gallium zinc oxide (amorphous, 2 Ga per 1 Zn), Ga atom (bonded to 5 O at 1.83 to 2.13 Å), defect-free, quenched sample 7 | LAK on r²SCAN geometries (remark: such values missed their lab check; a learned potential made the glass) | C_Q(⁷¹Ga) 25.4 MHz
gallium zinc oxide (amorphous, 1 Ga per 1 Zn), Ga atom (bonded to 4 O; 3.46 Å from the defect) at an O vacancy (charge 0; the missing O was bonded to 1 Ga and 3 Zn; nearest metals Zn at 1.4 Å, Zn at 1.8 Å, Zn at 2.1 Å, Ga at 2.2 Å and Ga at 3.5 Å) | HSE06 on r²SCAN geometries (remark: such values missed their lab check; a learned potential made the glass) | C_Q(⁷¹Ga) 16.6 MHz
amorphous In-Ga-Zn oxide (In:Ga:Zn = 1:3:2), Ga atom (bonded to 5 O; 2.02 Å from the defect) at an O vacancy (charge +2; the missing O was bonded to 2 Ga and 1 Zn; nearest metals Ga at 2.0 Å, Zn at 2.2 Å, Ga at 2.2 Å, Ga at 2.9 Å and Ga at 2.9 Å) | LAK on r²SCAN geometries (remark: such values missed their lab check; a learned potential made the glass) | C_Q(⁷¹Ga) -15.9 MHz
non-crystalline Ga2O3, Ga atom (bonded to 4 O; 3.83 Å from the defect) at interstitial H (charge +1; as a hydroxyl; nearest metals Ga at 2.4 Å, Ga at 2.7 Å, Ga at 3.1 Å, Ga at 3.3 Å and Ga at 3.3 Å) | LAK on r²SCAN geometries (remark: such values missed their lab check; a learned potential made the glass) | C_Q(⁷¹Ga) -24.1 MHz
a-In–Ga–Zn–O with cation ratio In:Ga:Zn = 2:3:1, Ga atom (bonded to 4 O at 1.84 to 1.90 Å) (the higher in coupling of 2 such), defect-free, quenched sample 6 | r²SCAN with semicore states (remark: such values missed their lab check; a learned potential made the glass) | C_Q(⁷¹Ga) 15.6 MHz
amorphous In-Ga oxide (In:Ga = 1:1), Ga atom (bonded to 5 O; 3.28 Å from the defect) at interstitial H (charge -1; as H on metal; nearest metals Ga at 1.7 Å, Ga at 2.0 Å, In at 3.1 Å, In at 3.1 Å and In at 3.3 Å) | DFT-r2SCAN (remark: such values missed their lab check; a learned potential made the glass; usually not the lowest form at this charge) | C_Q(⁷¹Ga) 10.9 MHz | EFG asymmetry parameter η 0.61
a-In–Ga–Zn–O with cation ratio In:Ga:Zn = 3:1:1, Ga atom (bonded to 4 O; 3.86 Å from the defect) at an O vacancy (charge +2; the missing O was bonded to 2 In and 1 Ga; nearest metals Ga at 2.1 Å, In at 2.2 Å, In at 2.3 Å, In at 3.2 Å and Zn at 3.3 Å) | LAK on r²SCAN geometries (remark: such values missed their lab check; a learned potential made the glass; includes a lasting rearrangement of the glass) | C_Q(⁷¹Ga) -18.2 MHz
gallium zinc oxide (amorphous, 5 Ga per 1 Zn), Ga atom (bonded to 4 O at 1.82 to 1.86 Å) (the highest in coupling of 3 such), defect-free, quenched sample 3 | LAK on r²SCAN geometries (remark: such values missed their lab check; a learned potential made the glass) | C_Q(⁷¹Ga) 15.3 MHz
amorphous In-Ga-Zn oxide (In:Ga:Zn = 1:4:1), Ga atom (bonded to 4 O; 3.08 Å from the defect) at an O vacancy with one H 2.0 Å away (charge -1; as H on metal; the missing O was bonded to 1 In and 2 Ga; the metals nearest to the vacant site are Ga at 1.5 Å, In at 1.6 Å, Ga at 2.3 Å, Ga at 3.3 Å and Zn at 3.6 Å) | HSE06 on r²SCAN geometries (remark: such values missed their lab check; a learned potential made the glass; metals trap two of the electrons, and in HSE06 such forms are almost never as stable as charge +1) | C_Q(⁷¹Ga) 20.4 MHz
indium gallium oxide (amorphous, 1 In per 2 Ga), Ga atom (bonded to 4 O; to 5 O without the defect; 1.97 Å from the defect) at an O vacancy with two H 3.5 and 4.1 Å away (charge 0; as two H on metals; the missing O was bonded to 1 In and 2 Ga; the metals nearest to the vacant site are Ga at 2.0 Å, In at 2.0 Å, Ga at 2.3 Å, In at 3.0 Å and In at 3.5 Å) | LAK on r²SCAN geometries (remark: such values missed their lab check; a learned potential made the glass) | C_Q(⁷¹Ga) 31.4 MHz
indium gallium oxide (amorphous, 2 In per 1 Ga), Ga atom (with a share of the trapped electrons; neighbours O at 1.84, 1.86 and 1.94 Å; nearest metal In at 2.58 Å; 1.94 Å from the defect) at an O vacancy holding one H (charge -1; as H on metal; the missing O was bonded to 2 In and 2 Ga; nearest metals In at 1.9 Å, Ga at 1.9 Å, Ga at 2.1 Å, In at 2.6 Å and Ga at 3.5 Å) | DFT-r2SCAN (remark: such values missed their lab check; a learned potential made the glass; metals trap two of the electrons, and in HSE06 such forms are almost never as stable as charge +1) | C_Q(⁷¹Ga) 15.0 MHz | EFG asymmetry parameter η 0.35
a-In–Ga–Zn–O with cation ratio In:Ga:Zn = 3:2:1, Ga atom (bonded to 4 O; 3.51 Å from the defect) at interstitial H (charge +1; as a hydroxyl; nearest metals Zn at 2.4 Å, In at 2.6 Å, Zn at 2.8 Å, Ga at 3.2 Å and Ga at 3.4 Å) | DFT-r2SCAN (remark: such values missed their lab check; a learned potential made the glass) | C_Q(⁷¹Ga) 22.9 MHz | EFG asymmetry parameter η 0.65